First-principles data

We ran PBE0-D3(BJ)//ωB97X-D3(BJ) on the pre-reactive complex for the protonolysis reaction Al(NH2)2F + NH3 → Al(NH2)3 + HF in the gas phase (multiplicity: singlet) (remark: not checked against measurements) and found that its enthalpy change from the free reactants at 298 K is -103.3 kJ mol⁻¹.
We ran PW6B95-D3(BJ)//ωB97X-D3(BJ) on an intermediate in the gas-phase formation of BBr2Cl and Al(CH3)2Br from BBr3 and Al(CH3)2Cl via ligand exchange (on the singlet surface, new bonds made with the old ones still present) (remark: not checked against measurements) and found that its enthalpy change from the free reactants at 298 K is -39.2 kJ mol⁻¹.
When the pre-reactive complex for the protonolysis reaction Ti(OH)3Br + H2O → Ti(OH)4 + HBr in the gas phase (multiplicity: singlet) is calculated with PW6B95-D3(BJ)//ωB97X-D3(BJ) (remark: not checked against measurements), the enthalpy change from the free reactants at 298 K is -35.7 kJ mol⁻¹.
When the product complex of the gas-phase reaction MoH2Cp2 + Si(NH2)4 → MoH2(NH2)Cp + Si(NH2)3(cyclo[CHCHCHCHCH]) (singlet; second reactant: a molecular model of an amino group; surface modeled: silicon nitride) is calculated with ωB97M-V//ωB97X-D3(BJ) (remark: not checked against measurements), the enthalpy change from the free reactants at 298 K is 174.5 kJ mol⁻¹.
When the reactant complex of the gas-phase ligand exchange TaI5 + Al(N(CH3)2)3 → Ta(N(CH3)2)I4 + Al(N(CH3)2)2I (multiplicity: singlet) is calculated with ωB97M-V//ωB97X-D3(BJ) (remark: not checked against measurements), the enthalpy change from the free reactants at 298 K is -34.8 kJ mol⁻¹.
We ran PW6B95-D3(BJ)//ωB97X-D3(BJ) on the entrance-channel complex of the gas-phase TaHF4 + AlH3 → TaH2F3 + AlH2F exchange reaction (multiplicity: singlet) (remark: not checked against measurements) and found that its enthalpy change from the free reactants at 298 K is -110.4 kJ mol⁻¹.
When the pre-reactive complex for the protonolysis reaction W(CH3)6 + HCOOH → W(HCOO)(CH3)5 + CH4 in the gas phase (multiplicity: singlet) is calculated with r2SCAN-D4//ωB97X-D3(BJ) (remark: not checked against measurements), the enthalpy change from the free reactants at 298 K is -15.7 kJ mol⁻¹.
We ran PBE0-D3(BJ)//ωB97X-D3(BJ) on the reactant complex of the gas-phase ligand exchange MoO2(acac)2 + SiH2I2 → MoO2(acac)I + SiH2IOC(CH3)(CHC(CH3)(O)) (singlet; acac: acetylacetonate) (remark: not checked against measurements) and found that its enthalpy change from the free reactants at 298 K is -29.4 kJ mol⁻¹.
When the product complex of the gas-phase ligand exchange Sc(Me-amd)Cp2 + AlCl3 → ScCp2Cl + Al(Me-amd)Cl2 (singlet; Me-amd: N,N'-dimethylacetamidinate) is calculated with PW6B95-D3(BJ)//ωB97X-D3(BJ) (remark: not checked against measurements), the enthalpy change from the free reactants at 298 K is -196.7 kJ mol⁻¹.
When an intermediate of the gas-phase protolysis Ru(dmpd)2 + HI → Ru(dmpd)I + Hdmpd (singlet, whose only reacting bonds are the old Ru-C and the new H-C; Hdmpd: 2,4-dimethyl-1,3-pentadiene, dmpd: 2,4-dimethylpentadienyl) is calculated with PW6B95-D3(BJ)//ωB97X-D3(BJ) (remark: not checked against measurements), the enthalpy change from the free reactants at 298 K is -7.4 kJ mol⁻¹.
When an intermediate of the gas-phase silylation Hf(N(CH3)2)4 + SiH2Cl2 → Hf(N(CH3)2)3(SiHCl2) + HN(CH3)2 (singlet, whose only reacting bonds are the old Hf-N and the new H-N) is calculated with PW6B95-D3(BJ)//ωB97X-D3(BJ) (remark: not checked against measurements), the enthalpy change from the free reactants at 298 K is -13.1 kJ mol⁻¹.
We ran PW6B95-D3(BJ)//ωB97X-D3(BJ) on the product complex of the gas-phase silylation Ga(CH3)3 + Si2Cl6 → Ga(SiCl3)(CH3)2 + SiCl3CH3 (singlet) (remark: not checked against measurements) and found that its enthalpy change from the free reactants at 298 K is -91.1 kJ mol⁻¹.